DFT results

| Formula | Space group | Method | Remark | E_form [eV atom⁻¹] |
|---|---|---|---|---|
| TaKF6 | R-3m, no. 166 | r²SCAN+rVV10 | doubtful: it includes the strain energy of another functional's geometry | -3.44 |